Computed values

At the r2SCAN with HSE06 band edges level, a nitrogen-on-carbon substitution in ScAlCO (P6_3mc, hexagonal) (under the most favorable growth conditions for the defect) (remark: further charges may be stable) shows a formation energy ΔE_f with the Fermi level at the center of the bandgap of 0.11 eV.

According to r2SCAN with HSE06 band edges, the oxygen interstitial in Si-I (under the most favorable growth conditions for the defect) (remark: further charges may be stable) has a formation energy ΔE_f with the Fermi level at the center of the bandgap of 1.73 eV.